DFT results

Calculations on Zr at the (10-11)[1-210] symmetric tilt grain boundary in hcp Ru (one solute atom per 0.66 nm²) with DFT (PBEsol) (remark: the same calculation in r2SCAN missed its lab check) yield a segregation energy from a substitutional site in bulk Ru (negative if bound) (most stable site) of -0.61 eV.